First-principles data

cubic GaCoFeV (space group F-43m, No. 216), (001)-plane biaxial strain: -1.6% by r²SCAN => lowest optical phonon at the zone centre (negative if imaginary) 205.3 cm⁻¹
rhombohedral MnCaF6 (space group R-3, No. 148), (0001)-plane biaxial strain: +1.5% by r²SCAN => lowest optical phonon at the zone centre (negative if imaginary) 99.19 cm⁻¹
triclinic RbSeO4 (space group P-1, No. 2), using the KSeO4 cell parameters by GGA-PBEsol => lowest optical phonon at the zone centre (negative if imaginary) 40.43 cm⁻¹
Sr2AgAuO4 (space group C2/m), +1% biaxial strain in the (100) plane by GGA-PBEsol => lowest optical phonon at the zone centre (negative if imaginary) 59.56 cm⁻¹
tetragonal VZrP (space group I4/mmm, No. 139) by SevenNet-l3i5 (machine-learned potential) => lowest optical phonon at the zone centre (negative if imaginary) 143.6 cm⁻¹
orthorhombic Al2CoY (space group Cmcm, No. 63) by GGA-PBEsol => lowest optical phonon at the zone centre (negative if imaginary) 119.7 cm⁻¹
beta-molybdenum diboride, pressure: 2.5 GPa by GGA-PBEsol => lowest optical phonon at the zone centre (negative if imaginary) 196.1 cm⁻¹
BaMgAg (space group I4/mmm) by PET-MAD-S 1.6 (machine-learned potential) => lowest optical phonon at the zone centre (negative if imaginary) 58.57 cm⁻¹
tetragonal RuMoNb2 (space group P4/mmm, No. 123) by LDA => lowest optical phonon at the zone centre (negative if imaginary) 149.4 cm⁻¹
orthorhombic ZnCuPt2 (space group Pmmm, No. 47) by MACE-MPA-0 (machine-learned potential) => lowest optical phonon at the zone centre (negative if imaginary) 79.41 cm⁻¹
tetragonal GaZn2CuTe4 (space group I-42m, No. 121), (100)-plane biaxial strain: -0.8% by r²SCAN => lowest optical phonon at the zone centre (negative if imaginary) 57.81 cm⁻¹
monoclinic Sn6S2SeTe3 (space group C2/m, No. 12) by r²SCAN => lowest optical phonon at the zone centre (negative if imaginary) -70.81 cm⁻¹
rhombohedral ordered Mg0.5Zn0.5S (space group R-3m, No. 166) by N12 => lowest optical phonon at the zone centre (negative if imaginary) 81.75 cm⁻¹
monoclinic magnesium tungstate by GGA-PBEsol => lowest optical phonon at the zone centre (negative if imaginary) 97.06 cm⁻¹
HfGe2 (space group Cmcm) by HSE => lowest optical phonon at the zone centre (negative if imaginary) 79.42 cm⁻¹
orthorhombic cesium tantalate (space group Cmmm, No. 65) by GGA-PBEsol => lowest optical phonon at the zone centre (negative if imaginary) -130.0 cm⁻¹
TaNbW2C3 (space group R3m) by GGA-PBEsol => lowest optical phonon at the zone centre (negative if imaginary) 68.49 cm⁻¹, resistivity from phonons at 300 K (in the basal plane) 34.97 μΩ cm, resistivity from phonons at 300 K (along c) 58.44 μΩ cm, electron-phonon coupling constant λ 0.743, electrons' mean free path at 300 K 3.066 nm
monoclinic Ca4TeSI2 (space group P2/m, No. 10), using the Ba4TeSI2 cell parameters by HSE => lowest optical phonon at the zone centre (negative if imaginary) -91.17 cm⁻¹
trigonal GaIn2AsSb2 (space group P3m1, No. 156), (0001)-plane biaxial strain: -1.5% by GGA-PBEsol => lowest optical phonon at the zone centre (negative if imaginary) 23.48 cm⁻¹
B19 VPt (space group Pmma) by HSE => lowest optical phonon at the zone centre (negative if imaginary) -42.64 cm⁻¹
MgAu2Al (space group P63/mmc) by HSE => lowest optical phonon at the zone centre (negative if imaginary) 42.56 cm⁻¹
MgSc3O (space group Pmmm) by HSE => lowest optical phonon at the zone centre (negative if imaginary) 151.3 cm⁻¹
triclinic TaTi5 (space group P-1, No. 2) by r²SCAN => lowest optical phonon at the zone centre (negative if imaginary) -75.33 cm⁻¹
triclinic RuLaBa2O6 (space group P-1, No. 2), pressure: 8 GPa by PET-OMat-S (machine-learned potential) (remark: not the ground state; doubtful: the cells may differ in a second way, such as a distortion that only some of them made, so their differences needn't come from the stated change) => lowest optical phonon at the zone centre (negative if imaginary) 57.88 cm⁻¹
Ga2Al2BN5 (space group R3m) by PET-OMAD-S (machine-learned potential) => lowest optical phonon at the zone centre (negative if imaginary) 102.5 cm⁻¹
fluorite-type PtAl2 (space group Fm-3m), -1.2% uniaxial strain along [001] by r²SCAN => lowest optical phonon at the zone centre (negative if imaginary) 238.8 cm⁻¹
rhombohedral LaNa2AgI6 (space group R3, No. 146) by GGA-PBEsol => lowest optical phonon at the zone centre (negative if imaginary) 30.32 cm⁻¹, mean electronic relative permittivity 4.546, long-wavelength refractive index (mean over directions) 2.132, birefringence (extraordinary less ordinary index) 0.033
trigonal TiZrHfS6 (space group P3m1, No. 156) by r2SCAN+D3(BJ) => lowest optical phonon at the zone centre (negative if imaginary) 23.15 cm⁻¹
MgBeGe2P4 (space group I-4), -2% biaxial strain in the (110) plane by r²SCAN => lowest optical phonon at the zone centre (negative if imaginary) 119.5 cm⁻¹
rhombohedral Pd4Mo (space group R-3m, No. 166), (0001)-plane biaxial strain: +0.75% by GGA-PBEsol => lowest optical phonon at the zone centre (negative if imaginary) 58.96 cm⁻¹
Ni3In (space group Pm-3m), +2% uniaxial strain along [110] by r²SCAN => lowest optical phonon at the zone centre (negative if imaginary) 129.1 cm⁻¹
orthorhombic In2AgBaGe (space group Imm2, No. 44) by PET-OMat-S (machine-learned potential) => lowest optical phonon at the zone centre (negative if imaginary) 22.11 cm⁻¹